Simulation summary

At the HSE level, HgZn3S2Te2 (space group P3m1, #156) shows an energy of formation of -0.56 eV per atom.

At the HSE level, ZrNbCN (space group P4/mmm, #123) (remark: doubtful: it includes the strain energy of another functional's geometry) shows an energy of formation of -1.24 eV per atom.

According to r2SCAN+SOC, Pt3Zn2Sb (space group P-3m1, #164) has an energy of formation of -0.31 eV per atom.

At the HSE level, NbInPb (space group Cmcm) shows an energy of formation of 0.19 eV per atom.

At the r2SCAN+D3(BJ) level, Fr2Ga2P2O (space group C2/m, #12) shows an energy of formation of -0.94 eV per atom.

At the MS1 level, Ga4AlP3Sb2 (space group R3m) shows an energy of formation of -0.30 eV per atom.

According to HSE, CdCu6In (space group P-6m2, #187) has an energy of formation of -0.02 eV per atom.

According to vdW-DF, La2CuAg (space group R3m, #160) has an energy of formation of -0.07 eV per atom.

At the TM level, W3Ta (space group P4/mmm, #123) shows an energy of formation of -0.08 eV per atom.

According to r²SCAN, Sr9Te2Se (space group C2/m, #12) has an energy of formation of -0.97 eV per atom.

At the HSE level, Y4Hf3ZrSb4 (space group C2/m, #12) shows an energy of formation of -0.88 eV per atom.

At the r2SCAN+D3(BJ) level, bismuth phosphate (BiPO4) (space group Cmcm, #63) shows an energy of formation of -2.12 eV per atom. In experiments on BiPO4 (monoclinic, P21/c), the formation enthalpy is -1173 kJ/mol.